DFT results

Q: What does ωB97X-D3(BJ) give for gaseous SeHMe⁻ (doublet, in loosely held pieces, anion of: hydrido(methyl)selenium) (remark: the ion is at best metastable)?
A: The energy of zero-point vibrations is 1.010 eV, the smallest harmonic wavenumber is 50 1/cm and the maximum harmonic vibrational wavenumber is 3313 1/cm.

Q: What does a collision-limit estimate on r2SCAN-D4//PBE0-D3(BJ) give for the gas-phase reaction SnH3(NH2) → SnH2(NH2) + H (remark: not checked against measurements)?
A: The upper bound on log10(k∞/s⁻¹) at 200 °C is -15.3, the upper bound on log10(k∞/s⁻¹) at 300 °C is -9.8 and the upper bound on log10(k∞/s⁻¹) at 400 °C is -5.8.

Task: estimate the ωB97M-V//PBE0-D3(BJ) result for gaseous V(vinyl)4.
Answer: spin multiplicity 2S+1 of the electronic ground state 2

Task: estimate the r2SCAN + SOC + Boltzmann transport with a constant relaxation time result for Hf3Cu4Si4 (space group Immm) (r2SCAN structure, axes a < b < c) (remark: the same calculation in r2SCAN missed its lab check on Hall coefficients for a constant mean free path).
Answer: ordinary RH (B ∥ a, B → 0, 295 K) -0.875 ×10⁻¹⁰ m³/C, ordinary Hall coefficient for B ∥ b and ωcτ ≪ 1 at 295 K (RH < 0 for electrons) 2.79 ×10⁻¹⁰ m³/C, low-field ordinary Hall coeff. (295 K, B ∥ c, n-type negative) 7.87 ×10⁻¹⁰ m³/C and directional mean of the ordinary Hall coefficient for ωcτ ≪ 1 at 295 K (RH < 0 for electrons) 3.26 ×10⁻¹⁰ m³/C

Q: What does HSE06 on r2SCAN geometries give for an O atom (bonded to 2 In, 1 Ga and 1 Zn; 3.61 Å from the defect) at interstitial H (charge -1; as H on metal; nearest metals Ga at 1.7 Å, Zn at 1.8 Å, Ga at 3.1 Å, In at 3.4 Å and In at 3.5 Å) in low-density a-InGaZnO4 (ρ = 4.75 g/cm³) (remark: such values missed their lab check; a learned potential made the glass; usually not the lowest form at this charge)?
A: The ¹⁷O C_Q is -1.95 MHz.

Q: What does CCSD(T)//ωB97X-D3(BJ) give for the gas-phase ion-pair formation e⁻ + H2NO → HNO⁺ + H⁻ + e⁻ (remark: not checked against measurements)?
A: The thermodynamic threshold energy at 0 K is 12.03 eV.

Task: estimate the transition-state theory on rev-vdW-DF2//r2SCAN+rVV10 result for bis(ethylcyclopentadienyl)ruthenium adsorbed on a full inhibitor layer of pivalic acid (bound by tBuCOOH + OH* → C5H9O2* + H2O; 0.7 per nm²) on methylated amorphous SiO2 with 2.8 Si-CH3/nm² and 1.4 OH/nm² (model of SiOCH) (1.45 nm² surface unit cell) (remark: not checked against measurements; one patch of a glass that a learned potential made; the slab may have a lower form; with estimated vibrations).
Answer: Arrhenius E_des for intact molecular desorption at 250 °C 0.57 eV, log10 k_des (k_des in s⁻¹) for desorption of the intact molecule at 150 °C 11.4 and log10 k_des (k_des in s⁻¹) for desorption of the intact molecule at 250 °C 12.7

Task: estimate the B2GP-PLYP-D3(BJ)//ωB97X-D3(BJ) result for the gas-phase dissociation TeO3 → TeO2 + O (remark: not checked against measurements).
Answer: bond strength (BDE, 0 K) 1.72 eV

Q: What does B2GP-PLYP-D3(BJ)//ωB97X-D3(BJ) give for the reaction TeO(OH)2(g) + e⁻ → TeO(OH)(g) + OH⁻(g) (remark: not checked against measurements)?
A: The thermodynamic threshold energy at 0 K is 1.40 eV.

Task: estimate the HSE06 ΔSCF on r2SCAN+rVV10 geometries result for an N atom (in C4H11NSi; bonded to 2 C and Si, and to Si of the surface) of reacted SiMe3(NMe2) (split into C4H11NSi (on N and Si), H (on N) and CH3 (on Si)) on pristine β-Si3N4(0001) (areal coverage of 0.67 per square nanometer) (remark: its lab check passed, but had no case like this; the surface is metastable, as it has a lower form; other products may be lower).
Answer: BE(N 1s) relative to E_vac of the surface prior to adsorption (single-line experimental calibration) 406.60 eV and N 1s relative binding energy (substrate line set to zero) 3.94 eV

Q: What does rev-vdW-DF2 give for the reaction Rh(EtCp)(CO)* → Rh(EtCp)* + CO* on Rh(111) (remark: this method missed its lab check)?
A: The intrinsic activation energy of the surface step, from the adsorbed reactant is 0.11 eV.

Task: estimate the r2SCAN+rVV10 result for Ce-doped tetragonal ZrO2 (P42/nmc) with 9.38% of the cation sites substituted (0 GPa, Zr29Ce3O64 quasirandom supercell, single configuration).
Answer: average transverse effective charge Z*T of Ce 5.44 e, average transverse effective charge Z*T of Zr 5.49 e and average transverse effective charge Z*T of O -2.74 e